compound; symmetry; system; functional; remark; result
SnPbSTe; R3m, no. 160; at 6 GPa; rev-vdW-DF2; doubtful; d_min(Pb–first shell) 2.908 Å
Pb₂SnO₃; P2₁/m, no. 11; -; rev-vdW-DF2; -; "d_min(Pb–first shell) 2.332 Å; first-shell Pb bond distance (max.) 2.375 Å"
Li₂InPb; Fm3̄m, no. 225; +3% biaxial strain in the (001) plane; r2SCAN; doubtful; "d_min(Pb–first shell) 3.016 Å; first-shell Pb bond distance (max.) 3.016 Å; relative change in the (001) interplanar spacing -3.043 %"
Pb₂SnTiO₆; P2₁/c, no. 14; -; PBEsol; -; "d_min(Pb–first shell) 2.533 Å; first-shell Pb bond distance (max.) 2.836 Å"
Pb2ZrHfO6; R3m; +1.6% uniaxial strain along [0001], other dimensions held; r2SCAN; doubtful; "d_min(Pb–first shell) 2.432 Å; first-shell Pb bond distance (max.) 2.442 Å"